[DFT-PBEsol] MgZn4S4Se(100) slab [#44], 7.7 Å film: electron affinity = 3.62 eV
[DFT (r2SCAN)] Hf5MoN6 [#187], neutral antisite Hf on the Mo sublattice (Hf_Mo), 48-atom cell, from the pure elements (remark: doubtful): formation energy = -4.80 eV
[hybrid DFT (HSE06)] NbCo [#194]: theoretical band gap = 0.00 eV
[MS1] rock-salt indium monotelluride, W atom occupying an In lattice site (W_In), 1 in 16: density of states within about 0.4 eV of the Fermi level = 0.413 states/eV per atom
[DFT (r2SCAN)] Ba5InAl5 [#187], Sn atom occupying an Al lattice site (Sn_Al) (4-fold site), 1 in 15 (remark: doubtful): lattice constant c = 11.35 Å
[hybrid DFT (HSE06)] K2VBr6 [C2/m], (001) surface, 5.9 Å film: surface energy = 0.05 J/m2
[r²SCAN-L] IrCu2(0001) slab [#164], 6.3 Å film: density of states within about 0.2 eV of the Fermi level = 0.934 states/eV per atom
[PET-OMAD-S (machine-learned potential)] Mg4PdAg2Sn [#12]: volume = 18.3 Å³/atom